First-principles data

O vacancy in the vicinity of the a-SiO2/a-HfO2 interface (model no. 2), 1.2 Å into the amorphous SiO2 from interface 1, total charge 0, reaction: Si-Si + HF → Si-F + H-Si
functional: DFT-r2SCAN
remark: one path at one site in one model; an end point may not be fully relaxed; may include a change elsewhere in the stack; the reactants have a lower arrangement; the products have a lower arrangement; not checked against measurements
reaction energy: -0.42 eV

gaseous CuF(hfac)⁻, singlet, anion of: fluoro(hexafluoroacetylacetonato)copper
functional: ωB97X-D3(BJ)
net atomic charge of copper in the Hirshfeld scheme: 0.25 e
Hirshfeld partial charge on the terminal fluorine bound to the central copper: -0.54 e
Hirshfeld charge on the hexafluoroacetylacetonato ligand: -0.72 e

amorphous SiO2 surface bearing 4.1 OH per square nanometer, etch step (*O)3SiF + HCl(g) + NH3(g) → (*O)2SiClF + *OH + NH3(g) (HCl breaking the Si-O back bond, with NH3 as the proton's relay), at the Si atom initially bonded to one F (1.58 Å) and three O (1.60, 1.61, 1.63 Å), 1.63 Å bond cleaved, 1.45 nm² surface cell
functional: HSE06-D3(BJ)//r2SCAN+rVV10 with a ωB97M-V cluster correction
remark: r2SCAN+rVV10 missed its lab check on barriers; a higher saddle may lie on the way; one patch of a glass that a learned potential made; one site of one small amorphous model; the reference surface relaxed to a lower form; the saddle covers only a later part of the step; the surface is metastable, as it has a lower form
barrier height relative to the separated reactants: -0.03 eV

alpha-Al2O3 (R-3c), Ca on Al's site next to N on O's site, charge 0, atom: Ca with 5 O at 2.10 to 2.42 Å and 1 N at 2.21 Å, part of the defect
functional: HSE06 ΔSCF on r2SCAN geometries
remark: such values missed their lab check, which had only other elements
ΔE_B(Ca 2p) relative to Ca_Al (q = -1): 1.15 eV

h-boron nitride (P63/mmc), complex formed by carbon at the boron position and carbon at the nitrogen position, at the measured lattice, charge +1, spin 1/2, about C2v symmetry, nucleus: B with 2 N at 1.43 Å and 1 C at 1.54 Å, 1.54 Å from the atom with the most spin, mean of 2 alike
functional: r2SCAN on HSE06 geometries
nuclear quadrupole coupling constant of ¹¹B: 4.03 MHz
∫(ρ↑ − ρ↓) dV over the atom's Voronoi cell: 0.006 electrons

beta-Si3N4 (P63/m), B on Si's site next to Ti on Si's site, charge 0, spin 1/2, about Cs symmetry
functional: PBEsol on HSE06 geometries
summed spin population Σρ(B): -0.01 electrons
summed spin population Σρ(N): 1.00 electrons
summed spin population Σρ(Si): 0.01 electrons
summed spin population Σρ(Ti): -0.01 electrons

ScAl (Pm-3m), vacancy-mediated migration of cadmium, Al-site species + V_Al pair, chemical-potential range cut off by elemental precipitation or spontaneous vacancies, stability against other compounds not imposed
functional: optB86b-vdW on r2SCAN geometries
remark: the same calculation in r2SCAN missed its lab check; the whole cell distorts, so it may depend on the cell's size; an upper bound; diffusion in real samples may be far faster
activation energy of diffusion with equilibrium vacancies, Sc-rich: 3.00 eV
activation energy of diffusion with equilibrium vacancies, Al-rich: 3.95 eV

a 6-layer stack of WSe2 in AbA BcB CaC BcB CaC AbA stacking, sites lettered from the bottom, anions in capitals
functional: rev-vdW-DF2
remark: not checked against measurements
valence-band maximum (VBM) vs. vacuum above the slab: -5.151 eV
conduction band minimum relative to the top vacuum level: -4.120 eV

NbSi2 (P6222), Sn migration by the vacancy mechanism, on Si's site, paired with a vacancy of Si
functional: DFT-r2SCAN
remark: not checked against measurements
impurity–vacancy binding energy (positive if attractive): 0.41 eV

bond scission step c-[C(CO)CHCHCHCH]* → c-[CCHCHCHCH]* + CO* on Ir(100)
functional: optB88-vdW//rev-vdW-DF2
remark: not checked against measurements
ΔE_rxn (species adsorbed separately): -0.53 eV

reaction ZrCp2Cl* + AlH3Cl* → ZrHCp2Cl* + AlH2Cl* on Al-terminated D023-ZrAl3(110)
functional: rev-vdW-DF2
remark: this method puts whole depositions too far uphill
ΔE_rxn (species adsorbed separately): -0.51 eV

Sb on Si's site near the interface of SiO2 on Si0.75Ge0.25(001) strained to Si, at a depth of 1.7 Å in amorphous SiO2 from interface 1, 4-fold coordinated by O
functional: DFT-HSE06
remark: one site in one model; includes a wider rearrangement of the stack; this method missed its lab check; includes rebonding
ΔQ (0/-1): 15.5 amu^½ Å

amorphous In-Ga-Zn-O (In:Ga:Zn = 2:1:3), Zn atom (neighbours O at 1.96, 2.11, 2.15, 2.18 and 2.18 Å; nearest metal Ga at 2.84 Å; 2.64 Å from the defect) at interstitial H (charge +1; as a hydroxyl; nearest metals Zn at 2.4 Å, Ga at 2.4 Å, In at 2.4 Å, Zn at 2.6 Å and In at 2.7 Å)
functional: DFT-r2SCAN
remark: such values missed their lab check; a learned potential made the glass; includes a lasting rearrangement of the glass
⁶⁷Zn C_Q: 24.4 MHz
electric field gradient asymmetry parameter: 0.47

tantalum (P42/mnm), interstitial rhodium (Rh_{i}) diffusion
functional: DFT-r2SCAN
remark: not checked against measurements
dissolution energy of Rh at the rate-limiting saddle point (reference: bulk rhodium): 3.04 eV

breakdown of Al(CH3)Cl2 already adsorbed on cobalt (0001) into AlCl2* and CH3*
functional: harmonic transition-state theory on rev-vdW-DF2
remark: this method missed its lab check on barriers; the barrier may be far too high, as the path may not begin at the reactant's lowest pose; no saddle, as the path falls straight to the products
log10 of the reverse rate constant in s⁻¹ at 300 °C, per site at unit coverages: 10.1
log10 of the reaction probability per incident gas molecule at 300 °C: 0.0

atomic Cl adsorbed on Si-terminated MnP-type RhSi(011) (axes b < a < c) precovered with 20.2 Rh per nm², 1.58 nm² cell
functional: optB88-vdW//rev-vdW-DF2
remark: the same calculation in rev-vdW-DF2 missed its lab check on clean surfaces
adsorption energy (negative values indicate binding): -3.77 eV
change in adsorption energy relative to the clean surface (positive = weaker binding): -0.14 eV